Calculated properties

LaO3Y (P3m1, no. 156), (0001) in-plane biaxial strain of +2%
functional: DFT (PBEsol)
static relative permittivity: 23.8
expt.: LaO3Y (Pnma): static permittivity = 29 (film, La2O3 and Y2O3 combined 1:1)

ZnS (P63mc), on the lattice of ZnSe
functional: DFT (PBEsol)
static relative permittivity: 11.6
expt.: unstrained ZnS (sphalerite, F-43m): static permittivity = 8.37 (298 K, at 10 kHz)

CdMg3SSe3 (R3m, no. 160)
functional: DFT (LDA)
static relative permittivity: 7.7

wurtzite MgS, (0001) in-plane biaxial strain of -1.6%
functional: DFT (PBEsol)
static relative permittivity: 6.6
expt.: unstrained MgS (rock salt, Fm-3m): static permittivity = 11

Ca2ClF3 (R3m, no. 160)
functional: DFT (PBEsol)
static relative permittivity: 7.4

1T-HfS2 (P-3m1), +2.4% biaxial strain in the (0001) plane, other dimensions held
functional: PBE+D3(BJ)
static relative permittivity: 30.9
expt.: unstrained HfS2 (CdI2 type, P-3m1): static permittivity = 23.1 (in the basal plane, 298 K, infrared reflectance)

CuAu-ordered AlGaN2 (P-4m2, no. 115), ε_biax = -1.5% in the (110) plane, all other strains zero
functional: DFT (PBE)
static relative permittivity: 9.2

AgCl6Cs2Y (Fm-3m, no. 225), cell parameters taken from Cs2NaYCl6
functional: DFT (PBEsol)
static relative permittivity: 12.6

alpha-ClCs
functional: DFT (PBE)
static relative permittivity: 10.0
expt.: static permittivity = 7.2 (table mostly at 300 K)

elpasolite AgBiBr6Cs2, -1.5% [111] uniaxial strain
functional: DFT (PBEsol)
static relative permittivity: 15.0

HAlO2 (Pmn21)
functional: DFT (PBEsol)
static relative permittivity: 10.9

wurtzite SeZn (P6_3mc, no. 186), (0001) in-plane biaxial strain of -0.75%
functional: DFT (PBEsol)
remark: doubtful
static relative permittivity: 9.9
expt.: unstrained SeZn (zincblende, F-43m): static permittivity = 9.2

C2K2Pd (P-3m1, no. 164), ε_biax = -2.25% in the (10-10) plane, all other strains zero
functional: DFT (PBEsol)
remark: doubtful
static relative permittivity: 11.6

C3Si2Ti (I-4m2, no. 119), ε_biax = +2% in the (001) plane, all other strains zero
functional: DFT (PBE)
remark: doubtful
static relative permittivity: 16.6

Cl4Zr (P2/c, no. 13), +1.2% [100] uniaxial strain
functional: PBE+D3(BJ)
static relative permittivity: 6.1

Mg3PSb (P3m1, no. 156), external pressure of 4 GPa
functional: DFT (PBEsol)
remark: doubtful
static relative permittivity: 21.3

CdS (P6_3/mmc, no. 194), +2% [11-20] uniaxial strain
functional: DFT (PBEsol)
remark: doubtful
static relative permittivity: 31.3
expt.: unstrained CdS (hexagonal, P63mc): static permittivity = 9.1 (298 K)

Ga2InO6Y (R3, no. 146), cell parameters taken from ScInGa2O6
functional: DFT (PBEsol)
static relative permittivity: 14.0

SnSi4C5 (I-4m2)
functional: DFT (PBE)
remark: doubtful
static relative permittivity: 11.2

InN4ScY2 (P2/m, no. 10), (001) in-plane biaxial strain of -1.6%
functional: DFT (PBEsol)
remark: doubtful
static relative permittivity: 53.8

BiAlS3 (R3c), at 0.5 GPa
functional: DFT (PBEsol)
static relative permittivity: 30.4

Al4AsSb3 (P-4m2, no. 115)
functional: DFT (PBE)
remark: doubtful
static relative permittivity: 13.5

Hf2O8SiTi (Cmm2, no. 35)
functional: DFT (PBEsol)
static relative permittivity: 63.7

AlAs4B4N (R3m, no. 160)
functional: DFT (PBEsol)
remark: doubtful
static relative permittivity: 10.6